DFT results

FeBr(CO) + Br channel of gas-phase FeBr$_{2}$(CO) dissociation
functional: r²SCAN-D4//ωB97X-D3(BJ)
remark: not checked against measurements
bond dissociation energy at 0 K: 2.80 eV

electron-induced dipolar dissociation of gaseous RuH(PF$_{3}$)$_{4}$ into H⁻ and Ru(PF$_{3}$)$_{4}$⁺
functional: B2GP-PLYP-D3(BJ)//ωB97X-D3(BJ)
remark: not checked against measurements
thermochemical threshold energy at 0 K: 9.89 eV

gaseous Ir(CO)(CNMe), name: carbonyl(methyl isocyanide)iridium
functional: PBE0-D3(BJ)//ωB97X-D3(BJ)
remark: not checked against measurements; includes a large, rough spin-orbit shift
vertical electron affinity: 0.47 eV

the reaction Al(CH3CH(CH2)CH3)Cl* → Al(CH3CH(CH2)CH3)* + Cl* on Al/Ir-terminated IrAl(110)
functional: r²SCAN+rVV10//rev-vdW-DF2
remark: the same calculation in rev-vdW-DF2 missed its lab check
activation barrier from the adsorbed reactant: 0.17 eV

Fe [#229], N bound to a monovacancy, ferromagnetic state, 5-fold Fe-coordinated N, including the cost of creating the vacancy, NH$_{3}$ as N source and H$_{2}$ as by-product
functional: r²SCAN on rescaled RPBE geometries
remark: not checked against measurements; this functional tends to overestimate metals' moments
solution energy (without zero-point energy): 2.37 eV
solution energy (with zero-point energy from RPBE): 1.94 eV

a-InGaZnO$_{4}$ (cooling rate 270 K/ps), In atom (bonded to 5 O; 3.71 Å from the defect) at interstitial H (charge +1; as a hydroxyl; nearest metals Ga at 2.5 Å, In at 2.7 Å, Zn at 3.0 Å, In at 3.2 Å and Ga at 3.6 Å)
functional: HSE06 on r²SCAN geometries
remark: such values missed their lab check, which had only other elements; a learned potential made the glass
quadrupole coupling C_Q of ¹¹⁵In: -178 MHz

gas-phase reaction HfCpCl3 + cyclo[OSiH2OSiH2OSiH2OSiH2] → Hf(OSiH2OSiH2OSiH2OSiH2Cl)CpCl2, second reactant: a molecular model of a siloxane ring of four Si; surface modeled: silica
functional: ωB97M-V//ωB97X-D3(BJ)
remark: not checked against measurements; part of the path wasn't followed, so the barrier may be higher
transition-state enthalpy at 298 K (relative to the separated reactants, singlet path): 51.1 kJ/mol

hydrogen-terminated Si(001)-2×1 surface with SB steps in the rebonded configuration, reaction H* + H* → H2(g) (recombinative desorption) at the two atoms of the upper terrace's last dimer (Si-H and Si-H), periodic surface cell, 4.73 nm²
functional: r²SCAN+rVV10
remark: this method missed its lab check on barriers; a bare dimer is flat rather than buckled in some state
activation barrier: 2.61 eV
reverse barrier (from the adsorbed products): 0.53 eV

neutral loss of IrO$_{2}$I from rearranged gaseous IrO$_{2}$I$_{2}$⁺ yielding I⁺
functional: ωB97M-V//ωB97X-D3(BJ)
remark: not checked against measurements; includes a large, rough spin-orbit shift
dissociation energy at 0 K: 2.03 eV

Ti$_{2}$AlN (titanium aluminum nitride) [#194], Mo diffusion via vacancies, substituting for Al, as a complex with a vacant Al site
functional: r²SCAN
remark: this method missed its lab check; diffusion in real samples may be far faster
activation energy of diffusion with equilibrium vacancies (against bulk Al): 4.30 eV

adsorbed SiCl$_{2}$ on Si–Ti-terminated C54-TiSi$_{2}$(131) (lattice constants ordered a < b < c)
functional: optB88-vdW//rev-vdW-DF2
remark: the same calculation in rev-vdW-DF2 missed its lab check; some starts fell apart, so it may be short-lived
adsorption energy (negative if bound): -3.34 eV
formation energy (against HCl(g), SiH4(g) and H2(g)): -3.59 eV

(10$\bar{1}$0) face of wurtzite-phase ZnO, initially adsorbate-free, following hydrogen uptake of 17.9 atoms/nm², removal of one surface atom as H2O(g), 1.34 nm^2 surface supercell
functional: RPBE//r²SCAN+rVV10
remark: not checked against measurements; a rebuilt layer, which a real surface needn't reach; an upper bound
removal energy (at the easiest site found, with any ligands taken from the surface): 0.19 eV

unmodified copper (100), ordered monolayer of the phosphonic acid C6H7O3P (R-PO(OH)2 → RPO3* + H2, R = phenyl), molecular coverage 3.94 nm⁻², 2 per periodic cell
functional: rev-vdW-DF2
remark: this kind of calculation missed its lab check; such tilts were far too large
mean tilt of the tails from the surface normal: 12 degrees

alpha-Al2O3 [R-3c], vacancy of Al, charge +1, spin 1, about C1 symmetry, nucleus: Al with 6 O at 1.81 to 2.00 Å, 1.93 Å from the atom with the most spin
functional: r²SCAN on HSE06 geometries
remark: the state is in doubt
quadrupole coupling eQVzz/h of ²⁷Al: 4.20 MHz
net spin on the atom (in its Voronoi cell): -0.006 electrons

Cd atom inserted into amorphous Al$_{2}$O$_{3}$, q = 0, ensemble mean over amorphous models, lowest-energy site in each
functional: r²SCAN
remark: this method missed its lab check; a learned potential made the glass
distance from Cd to its nearest atom: 2.37 Å

the gas-phase ion-pair formation e⁻ + RuMeCl3 → RuCl3⁻ + CH3⁺ + e⁻
functional: CCSD(T)//ωB97X-D3(BJ)
remark: not checked against measurements; a large triples correction; a ground state's spin is unsure
thermochemical threshold energy at 0 K: 8.05 eV